Calculated properties

- MgGeTeO6 (space group P4_2nm): r2SCAN meta-GGA shear elastic modulus 118 GPa, modulus of elasticity in tension 296 GPa
- HgBeSe2 (space group I-42d): full matrix elements in PBEsol, on HSE06's bands full-matrix-element electron mobility 420 cm²/Vs
- CsAsCl4 (space group Pbcm): r2SCAN meta-GGA shear elastic modulus 4 GPa, modulus of elasticity in tension 11 GPa
- Nb2SbS2 (space group P2_1/m): G0W0@r2SCAN inelastic lifetime τ of 2 eV electrons in the G0W0 approximation 5.4 fs, inelastic mean free path of electrons at 2 eV from one-shot GW 1.4 nm, inelastic mean free path of electrons at 5 eV from one-shot GW 0.5 nm, quasihole lifetime at 2 eV from one-shot GW 5.2 fs, inelastic scattering length of holes at 2 eV in the G0W0 approximation 1.4 nm
- BaAu2O4 (space group I41/a), gap: HSE06, wavelength: 2000, pitch: 900, height: 1000: r2SCAN with the gap of HSE06, with independent particles refractive index n of the film at 2000 nm 2.31, k (film, λ = 2000 nm) 0.00
- Li2O (space group Fm-3m): r2SCAN meta-GGA shear elastic modulus 76 GPa, modulus of elasticity in tension 177 GPa [measured: Young's modulus 140 GPa (ceramic)]
- AlSiCN (space group Pmc2_1): r2SCAN meta-GGA ΔHf -0.8 eV atom⁻¹
- Ti2ZrN (space group Cmmm): r2SCAN, for the best-conducting or the mean polarisation (remark: above a zero of ε1 at 0.72 eV that is too damped to count) lowest plasmon energy ħω_p (highest-conductivity or averaged polarization) 7.51 eV
- β-copper pyrovanadate(001) slab (space group C2/c): r2SCAN meta-GGA surface energy γ 0.7 J m⁻²
- wurtzite MgSe (space group P63mc): phonons at Γ and the response to a field (r2SCAN+rVV10) relative permittivity εr (static, AMSET input) 6.7, effective polar-optical-phonon (POP) energy 43 meV
- Ta2Ru3Pd3 (space group Pmmm): DFT (PBEsol) cell volume per atom 15 Å³/atom
- V3N2 (space group R-3c): r2SCAN, harmonic r²SCAN maximum phonon frequency ω_max 656 cm-1, r2SCAN frequency of the softest cell-doubling mode (imaginary shown as negative) 149 cm-1, r2SCAN first phonon gap ω_top/ω_bottom (no gap = 1) 1.41, volumetric lattice heat capacity CV/V at 298 K from r2SCAN harmonic phonons 3.133 MJ/(m³·K)
- InCa2Ge2 (space group P4/mbm): r2SCAN, with independent particles k (film, λ = 365 nm) 2.75, refractive index n of the film at 365 nm 2.17
- Rh5Ni3 (space group Cmmm): r2SCAN meta-GGA shear elastic modulus 115 GPa, modulus of elasticity in tension 297 GPa
- Sn2Be2As3P (space group C2): r2SCAN meta-GGA cell volume per atom 22 Å³/atom
- FeC3O3S (space group P-1): r2SCAN meta-GGA ΔHf -0.7 eV atom⁻¹